First-principles data

Formula, Symmetry, Case, Functional, Computed band gap [eV]
ZrTi2TaVN5, Imm2, "-4.5% uniaxial strain along [001], other dimensions held", GGA-PBE, 0.00